Simulation summary

Compound & Symmetry & System & experiment & Functional & Remark & Surface energy [J/m²] \\
\hline
PbSnSTe & Pmmn, no. 59 & (1 0 0) face, 4.4 Å thick layer & - & DFT-PBEsol & - & 0.27 \\
LiAsSe2 & C2/m & (110) surface, 16.2 Å film & - & DFT-PBEsol & doubtful: the cells may differ in a second way, such as a distortion that only some of them made, so their differences needn't come from the stated change & 0.13 \\
monoclinic hafnia & P2$_{1}$/c, no. 14 & (0 0 1) face, 13.2 Å thick layer & - & DFT-r2SCAN & - & 1.72 \\
ferroelectric LN & R3c, no. 161 & (11$\bar{2}$0) face, 5.2 Å thick layer & - & DFT-PBE & - & 0.83 \\
hafnium titanate (HfTiO$_{4}$) & C2/m, no. 12 & (1 0 0) face, 18.3 Å thick layer & - & PBE+U & doubtful: it includes the strain energy of another functional's geometry & 1.56 \\
anti-CdI2-type disilver fluoride & - & (11$\bar{2}$0) face, 6.1 Å thick layer & - & MACE-MPA-0 (machine-learned potential) & - & 0.65 \\
L12 ZrIr$_{3}$ & - & (1 1 1) face, 11.5 Å thick layer & - & PW91 & doubtful: it includes the strain energy of another functional's geometry & 2.35 \\
TiMoCS & P$\bar{6}$m2, no. 187 & (11$\bar{2}$0) face, 6.4 Å thick layer & - & DFT-PBE & - & 1.60 \\
KMgBi & P4/nmm, no. 129 & (1 0 0) face, 12.2 Å thick layer & - & DFT-PBEsol & - & 0.44 \\
AuCu3-type LaPd$_{3}$ & - & (1 1 1) face, 7.2 Å thick layer & - & DFT-PBEsol & - & 1.34 \\
ReCoP & Pnma & (010) surface, 3.8 Å film & - & DFT-PBEsol & - & 2.44 \\
indium(III) antimonide-I & - & (1 1 0) face, 9.2 Å thick layer & - & WC & doubtful: it includes the strain energy of another functional's geometry & 0.46 \\
ScInAl2N4 & Imma & (110) surface, 6.5 Å film & - & MACE-MPA-0 (machine-learned potential) & - & 0.83 \\
InGaN$_{2}$ & P3m1, no. 156 & (11$\bar{2}$0) face, 6.7 Å thick layer & - & WC & doubtful: it includes the strain energy of another functional's geometry & 1.42 \\
Zn$_{2}$SeS & P3m1, no. 156 & (11$\bar{2}$0) face, 7.8 Å thick layer & - & PET-MAD-S 1.6 (machine-learned potential) & - & 0.41 \\
D03 TaW$_{3}$ & - & (1 1 0) face, 9.0 Å thick layer & - & EAM (force field) & - & 2.41 \\
CaBe$_{2}$Ge$_{2}$ & P4/nmm, no. 129 & (1 0 0) face, 4.0 Å thick layer & - & PBE+D3(BJ) & doubtful: it includes the strain energy of another functional's geometry & 1.21 \\
HfZrN$_{2}$ & P4/mmm, no. 123 & (1 1 0) face, 6.9 Å thick layer & - & PET-OMAD-S (machine-learned potential) & - & 1.41 \\
reidite (zirconium orthosilicate) & - & (0 0 1) face, 7.8 Å thick layer & - & DFT-PBEsol & - & 1.09 \\
body-centered cubic vanadium & - & (1 1 0) face, 10.5 Å thick layer & V (bcc, Im-3m): mean surface energy 2.5 J/m² & DFT-PBE & doubtful: it includes the strain energy of another functional's geometry & 2.43 \\
auric oxide (Au$_{2}$O$_{3}$) & Fdd2, no. 43 & (0 1 0) face, 6.5 Å thick layer & - & DFT-PBEsol & doubtful: it includes the strain energy of another functional's geometry & 1.52 \\
rock salt niobium monocarbide & - & (0 0 1) face, 6.7 Å thick layer & NbC (Fm-3m): mean surface energy 2.35 J/m² & PW91 & doubtful: it includes the strain energy of another functional's geometry & 1.42 \\
hafnium germanate (HfGeO$_{4}$) & I$\bar{4}$m2, no. 119 & (1 0 0) face, 7.7 Å thick layer & - & DFT-PBE & - & 0.82 \\
CuH$_{2}$ & P4$_{2}$/mnm, no. 136 & (1 0 0) face, 10.4 Å thick layer & - & DFT (LDA) & - & 0.25 \\
alpha-PbO2-type germania & Pbcn, no. 60 & (1 0 0) face, 8.8 Å thick layer & - & revPBE & doubtful: it includes the strain energy of another functional's geometry & 1.17 \\
wurtzite cadmium selenide & P6$_{3}$mc, no. 186 & (10$\bar{1}$0) face, 15.2 Å thick layer & - & DFT-PBE & - & 0.24 \\
Zn$_{5}$S$_{4}$Se & Cm, no. 8 & (0 1 0) face, 3.8 Å thick layer & - & DFT-PBEsol & - & 0.40 \\
Zr$_{4}$CN$_{3}$ & C2/m, no. 12 & (0 1 0) face, 4.8 Å thick layer & - & DFT-r2SCAN & doubtful: it includes the strain energy of another functional's geometry & 2.82 \\
brookite titania & - & (0 1 0) face, 4.6 Å thick layer & TiO2 (brookite, Pbca): mean surface energy 1 J/m² (calorimetry) & DFT-PBE & - & 0.60 \\
Ni$_{2}$CuSn & Cmcm, no. 63 & (0 0 1) face, 4.3 Å thick layer & - & DFT-PBE & - & 1.10 \\
löllingite-type ruthenium diarsenide & - & (1 0 0) face, 10.9 Å thick layer & - & DFT-PBE & doubtful: it includes the strain energy of another functional's geometry & 1.97 \\
Be2CdZnTe3Se & Cm & (010) surface, 10.3 Å film & - & PET-MAD-S 1.6 (machine-learned potential) & - & 0.36 \\